Computed values

compound	symmetry	system	expt.	method	result
CuCaSrLi2PN4	P21, no. 4	-	-	DFT-HSE06	calculated E_gap 3.02 eV
Ga3NiCu4Te8	P2, no. 3	-	-	DFT-r2SCAN	maximum local moment m_max 0.78 μB; μ_0M_s 0.00 T; abs(P(E_F)) 0.00 %; magnetic energy difference ΔE = E_other − E_FM (lowest-energy other order) -37 meV per magnetic atom
VO2F	P3121, no. 152	-	-	DFT-HSE06	total magnetic moment per atom 0.00 μB per atom
PtNiCo	P2/m, no. 10	-	-	DFT-r2SCAN	volumetric mass density 13.81 g/cm3; decomposition energy ΔE_d (compound minus competing phases) 56 meV atom⁻¹; energy of cohesion 5.06 eV per atom; Fermi-level density of states 0.82 per eV per atom
Zr2GeSiTe2(0 0 1) surface	P-4m2, no. 115	-	-	DFT-PBEsol	workfunction 4.74 eV
Ga8Ba4Ge15(1 0 0) surface	I-42m, no. 121	-	-	DFT-r2SCAN	γ_surf 0.94 J/m^2
Al8HfC7	R-3m, no. 166	neutral V_Al	-	DFT-r2SCAN	total magnetic moment difference (cell with one vacancy minus perfect cell) 0.00 μB
TiYGe	P4/nmm, no. 129	-	-	DFT-r2SCAN	maximum local moment m_max 0.74 μB; μ_0M_s 0.09 T; abs(P(E_F)) 35 %; magnetic energy difference ΔE = E_other − E_FM (lowest-energy other order) 37 meV per magnetic atom
Ca5Mo2Re6O32	P-1	-	-	DFT-r2SCAN	total magnetic moment per atom 0.00 μB per atom
Sn2AgRh5	Pbam, no. 55	-	-	DFT-r2SCAN	H2O adsorption energy (r2SCAN) -0.41 eV; NH3 adsorption energy (r2SCAN) -0.87 eV; r2SCAN adsorption energy difference (H2O minus NH3) 0.45 eV
Ga2PtNa(0 1 0) surface	Cmcm, no. 63	-	-	r2SCAN+rVV10	workfunction 2.84 eV
In2Ir2Lu3Dy5	F-43m, no. 216	-	-	DFT-PBEsol	incompressibility 75 GPa
Bi29In31O(0 0 1) surface	Cm, no. 8	-	-	RPBE	energy of hydrogen adsorption with the revised Perdew–Burke–Ernzerhof (RPBE) functional 0.03 eV
GaTeCl	Pnnm, no. 58	-	GaTeCl (phase not stated): density 4.17 g/cm³	r2SCAN+rVV10	volumetric mass density 4.49 g/cm3; decomposition energy ΔE_d (compound minus competing phases) -52 meV atom⁻¹; energy of cohesion 3.16 eV per atom
famatinite-type GaIn3As4	-	-	-	DFT-r2SCAN	cell volume per atom 26.9 Å3/atom
NbV3C2	Imma	(010) surface	-	DFT-r2SCAN	γ_surf 2.74 J/m^2
GaZn2SbN4(0 1 0) surface	Pmn21, no. 31	-	-	DFT-r2SCAN	IP 5.46 eV
GaInAs2	Pca21, no. 29	-	Ga0.5In0.5As (alloy, F-43m): band gap 0.72 eV (polycrystal, 300 K, direct, n = 5e16 to 2.5e18 cm-3, photoconductivity)	DFT-HSE06	calculated E_gap 0.86 eV
CaSi4O9	P21/c, no. 14	-	-	DFT-r2SCAN	calculated E_gap 5.38 eV
Zn3MgO4	P-43m, no. 215	put: donor, on: cation, density: saturated, kelvin: 300, level: hse06-edges	-	py-sc-fermi, on r2SCAN's energies with HSE06's band edges	log₁₀ of the 300 K free-electron density in electrons per cubic centimeter 17.9; log10 of the dissolved donor concentration in cm⁻³ 18.7; distance of the Fermi level below the conduction band edge (E_c − E_F) at 300 K 0.03 eV
Ga6AgBa4AsSe10S6	Pm, no. 6	-	-	DFT-r2SCAN	cell volume per atom 28.4 Å3/atom
Al2ScLuO6	Pmc21, no. 26	-	-	DFT-HSE06	calculated direct band gap 6.60 eV; calculated band gap in the presence of spin-orbit coupling 6.37 eV
PdSrAs	P63/mmc, no. 194	-	-	r2SCAN+rVV10	heat of formation -1.07 eV per atom
Ba2Pd2Zn	Immm	-	-	DFT-r2SCAN	cell volume per atom 26.7 Å3/atom
Al2Be3ZnAg2Te8	P1, no. 1	carriers: holes	-	HSE06 with spin-orbit coupling where it matters, at 300 K	m*_DOS,h (HSE06) 0.46 m_e
Al16Ir11Re3(1 0 0) surface	Cmmm, no. 65	slab: large	-	DFT-r2SCAN	CO adsorption energy (r2SCAN) -0.92 eV
Bi3La5	P63/mcm, no. 193	face: (0 0 1)	-	a learned potential, on slabs that it relaxed and DFT didn't	average surface energy of the equilibrium crystal shape from slabs relaxed with a machine-learned potential rather than DFT 0.95 J/m^2; area fraction of the dominant facet family in the Wulff shape (MLIP-relaxed slabs, no DFT relaxation) 39 %; Wulff shape flatness (MLIP-relaxed slabs, no DFT relaxation) 1.08; equilibrium morphology elongation (slabs optimised with an ML potential, not with DFT) 1; Wulff particle sphericity Ψ (surface slabs relaxed by a machine-learning force field, not DFT) 0.96; {001} contribution to the surface area of the equilibrium crystal shape (ECS), from slabs optimized with an ML potential rather than DFT 2 %
Ti3Sc2C2N3(0 0 1) surface	I4/mmm, no. 139	slab: large	-	DFT-r2SCAN	H adsorption energy (r2SCAN) 0.06 eV
Zr3Hf2N4	P-3m1, no. 164	-	-	DFT-r2SCAN	total magnetic moment per atom 0.00 μB per atom
Ti2Pb3O7	Pmm2, no. 25	-	-	r2SCAN+rVV10	area-weighted mean surface energy from the Wulff construction 0.78 J/m^2; fraction of the Wulff shape covered by the predominant {hkl} family 41 %
CF2(1 0 1) surface	Pnma, no. 62	-	-	r2SCAN+rVV10	γ_surf 0.11 J/m^2
GaRu3Y2	R-3m, no. 166	-	-	DFT-r2SCAN	G-modulus 46 GPa; elastic modulus 125 GPa